With MS1, we obtain for an isolated sheet of INU in P4/nmm, No. 129 (number of layers: 1) a largest atomic spin magnetic moment of 1.986 μ_B.

With GGA-PBEsol, we obtain for the (100) surface of PuOCl (plutonium oxychloride) in P4/nmm, No. 129 (7.9 Å thick layer) a largest atomic spin magnetic moment of 4.296 μ_B.

With optB88-vdW, we obtain for SrCaMnO4 in I4mm a largest atomic spin magnetic moment of 2.407 μ_B.

With r²SCAN, we obtain for the (10-10) surface of CoPt5 in P-62m, No. 189 (16.4 Å thick layer) a largest atomic spin magnetic moment of 2.377 μ_B.

With HSE06+D3(BJ), we obtain for Br4Ce6Cl2Ge3 in C2/m, No. 12 a largest atomic spin magnetic moment of 0.979 μ_B.

With mBEEF, we obtain for Mn3Nb6O11 in P-3m1, No. 164 (remark: not the ground state) a largest atomic spin magnetic moment of 4.531 μ_B.

With r²SCAN, we obtain for M-type gadolinium tantalate in C2/c, No. 15 a largest atomic spin magnetic moment of 6.931 μ_B.

Calculations on CrAlSe3 in Cmc21 with HSE06 yield a largest atomic spin magnetic moment of 3.164 μ_B.

With r²SCAN, we obtain for a (10-10) surface slab of CrI6LiRb2 (approximately 14 Å thick, indexed in the ordered unit cell, with Br on the outermost I sites) a largest atomic spin magnetic moment of 3.127 μ_B.

With r²SCAN, we obtain for the (010) surface of fergusonite dysprosium niobate (5.5 Å thick layer) a largest atomic spin magnetic moment of 4.870 μ_B.

With HISS, we obtain for the (010) surface of HfNbO8Ti2 in Cmmm, No. 65 (10.0 Å thick layer) a largest atomic spin magnetic moment of 0.700 μ_B.

Calculations on the (11-20) surface of HoS2Tl in R-3m, No. 166 (4.0 Å thick layer) with r²SCAN (remark: not the ground state) yield a largest atomic spin magnetic moment of 3.954 μ_B.